(010)-oriented monoclinic HfO2 between (110)-oriented tungsten electrodes with an additional 5.6 oxygen atoms per square nanometre, W atom (bonded to 1 H at 1.84 Å and 10 W at 2.65 to 3.18 Å; bonded to the added H; 2.1 Å into the electrode from the electrode's outer plane) at interstitial H (3.3 Å into the electrode from the electrode's outer plane) in a stack / PBEsol ΔSCF on r²SCAN geometries (remark: atoms' shifts narrowly missed their lab check; one small model of the interface) / core-level W 4f binding-energy shift (relative to the same atom without the defect): 0.09 eV / initial-state part of the W 4f shift (relative to the same atom without the defect): 0.12 eV / final-state (screening) part of the W 4f shift (relative to the same atom without the defect): -0.03 eV
W(110)/a-Al2O3/W(110) MIM structure with 6.2 added oxygen atoms per nm², W atom (bonded to 1 O at 2.03 Å, 8 W at 2.58 to 3.26 Å and 1 Al at 3.22 Å; 2.1 Å from the defect's centre; in the electrode's outer plane) at an O vacancy (1.4 Å outside the electrode's outer plane) in a stack / LAK ΔSCF on r²SCAN geometries (remark: atoms' shifts narrowly missed their lab check; one small model of the interface; the stack has a lower, rebuilt form) / core-level W 4f binding-energy shift (relative to the same atom without the defect): -0.35 eV
2H-WS2 [#194], V_W-Nb_W pair, 2H polytype, at the measured lattice, charge -1, atom: W with 6 S at 2.39 to 2.40 Å, 3.2 Å from the defect / PBEsol ΔSCF on r²SCAN geometries (remark: such values missed their lab check, which had only other elements) / core-level W 4f binding-energy shift (relative to the perfect crystal): -0.44 eV
orthorhombic Hf0.5Zr0.5O2 between W(001) electrodes, W atom (bonded to 1 H at 1.81 Å and 8 W at 2.64 to 3.33 Å; bonded to the added H; in the electrode's outer plane that the polarization points away from) at interstitial H (1.5 Å into the orthorhombic Hf0.5Zr0.5O2 from the electrode's outer plane that the polarization points away from) in a stack / LAK ΔSCF on r²SCAN geometries (remark: atoms' shifts narrowly missed their lab check; one small model of the interface) / core-level W 4f binding-energy shift (relative to the same atom without the defect): 0.03 eV
monoclinic HfO2 [#14], W_Hf-Lu_Hf pair, charge +1, atom: W with 7 O at 1.86 to 2.21 Å, part of the defect / PBEsol ΔSCF on r²SCAN geometries (remark: such values missed their lab check, which had only other elements) / core-level W 4f binding-energy shift (relative to W on Hf's site at charge +2): -0.27 eV